First-principles data

PBEsol on r2SCAN geometries gives Rh_i in amorphous GeS2 (q = 0, average of the lowest-energy sites of the cells) (remark: not checked against measurements; a learned potential made the glass; the guest binds to a flaw of the glass in some cells; the glass settled further in some cells) a solution energy with respect to elemental bulk Rh of -0.03 eV and a solution energy relative to a free rhodium atom of -6.70 eV.
r2SCAN+rVV10 on rescaled r2SCAN geometries gives one N atom captured by the Si monovacancy in cobalt monosilicide in P2_13 (N uptake from NH3 with H2 evolution, at a site bordered by 3 Co, counting the cost of creating the vacancy by moving one Si to its elemental phase) (remark: not checked against measurements) an E_sol (no ZPE) of 4.91 eV and an impurity solution energy after r2SCAN zero-point correction of 4.48 eV.
RPBE on r2SCAN geometries gives interstitial Nb in RhSi in Pnma (remark: not checked against measurements; it pushes an atom of Rh off its site) a Nb defect formation energy (reference: elemental bulk Nb) of 3.44 eV.
r2SCAN predicts that the point defect Pd_N in niobium(III) nitride in P-6m2 (rich limits from the elemental reference phases or the onset of spontaneous vacancy formation, neglecting secondary compound phases) (remark: not checked against measurements) has a heat of solution of bulk palladium at the Nb-rich limit of 6.67 eV and a heat of solution of bulk palladium at the N-rich limit of 9.33 eV.
RPBE on rescaled r2SCAN geometries predicts that the Br–vacancy complex in platinum in Fm-3m (bromine uptake from gaseous Br2 at a site bordered by 12 Pt, counting the cost of creating the vacancy) (remark: not checked against measurements; run without spin, though r2SCAN would give the crystal moments) has an E_sol (no ZPE) of 2.94 eV and an impurity solution energy after r2SCAN zero-point correction of 2.95 eV.
RPBE on r2SCAN geometries predicts that the point defect Cr_Si in trinickel silicide in Pm-3m (rich limits from the elemental reference phases or the onset of spontaneous vacancy formation, neglecting secondary compound phases) (remark: not checked against measurements) has a heat of solution of bulk chromium at the Ni-rich limit of 0.30 eV and a heat of solution of bulk chromium at the Si-rich limit of 2.00 eV.
r2SCAN gives the point defect Zn_Mo in molybdenum mononitride in Pnma (remark: not checked against measurements; the perfect host can distort, which makes this less sure) a dissolution energy of Zn with elemental bulk Zn and Mo as reference states of 1.53 eV.
RPBE on r2SCAN geometries predicts that the point defect Hf_W in tungsten monocarbide in P-6m2 (remark: not checked against measurements; may not be converged with the cell's size) has a dissolution energy of Hf with elemental bulk Hf and W as reference states of 0.81 eV.
RPBE on r2SCAN geometries predicts that interstitial Ge in TiB2 in P6/mmm (remark: not checked against measurements; may not be converged with the cell's size; it pushes an atom of B off its site) has a Ge defect formation energy (reference: elemental bulk Ge) of 9.53 eV.
optB86b-vdW on r2SCAN geometries gives the point defect Mn_i in iridium monosilicide in Pnma (remark: not checked against measurements) a Mn defect formation energy (reference: elemental bulk Mn) of 1.36 eV.
DD-PBE0 on r2SCAN geometries gives Ca_i in amorphous ZrO2 (+2 charge state, Fermi level at the middle of the gap, averaged over supercells using the most stable site in each) (remark: not checked against measurements; a learned potential made the glass) a solution energy relative to a free calcium atom of -6.65 eV.
PBEsol on r2SCAN geometries predicts that the point defect W_i in vanadium aluminium carbide in P6_3/mmc (remark: not checked against measurements; it pushes an atom of Al off its site) has a W defect formation energy (reference: elemental bulk W) of 4.78 eV.
r2SCAN+rVV10 on r2SCAN geometries predicts that Ru_i in amorphous CaMgSi2O6 (+2 charge state, Fermi level at the middle of the gap, averaged over supercells using the most stable site in each) (remark: not checked against measurements; a learned potential made the glass) has a solution energy with respect to elemental bulk Ru of 2.96 eV and a solution energy relative to a free ruthenium atom of -3.71 eV.
optB86b-vdW on r2SCAN geometries gives Bi incorporated on the Al sublattice in cubic PtAl$_2$ in Fm$\bar{3}$m, no. 225 (remark: not checked against measurements) a dissolution energy of Bi with elemental bulk Bi and Al as reference states of 1.89 eV.
HSE06 on r2SCAN geometries gives an extra Ti atom in hydrogenated amorphous silicon nitride (SiN:H) with 20% H (charge 0, mean over cells' lowest sites) (remark: not checked against measurements; the glass is a bond-switching model; this method may prefer other sites) a solution energy relative to a free titanium atom of -4.80 eV.
r2SCAN+rVV10 on r2SCAN geometries gives Y_i in amorphous Si2N2O (+3 charge state, Fermi level at the middle of the gap, averaged over supercells using the most stable site in each) (remark: not checked against measurements; a learned potential made the glass; the guest binds to a flaw of the glass in some cells) a solution energy with respect to elemental bulk Y of -0.19 eV and a solution energy relative to a free yttrium atom of -4.52 eV.